Computed values

| Formula | Symmetry | System | Functional | Result |
|---|---|---|---|---|
| GaAlBP3 | P3m1, No. 156 | - | PBEsol | electron band mass 0.39 mₑ |
| SrAg2S2 | P-3m1, No. 164 | - | HLE16 | average electronic part of the relative permittivity 4.773; zero-frequency electronic refractive index (directional average) 2.185 |
| PdNi2Al | P4/mmm, No. 123 | under 2.5 GPa | PBEsol | lowest zone-center optical phonon frequency (negative if imaginary) 159.1 cm⁻¹ |
| trititanium tetranitride | I-43d, No. 220 | keeping the Zr3N4 lattice | HSE06 | calculated direct gap Eg,dir 1.181 eV |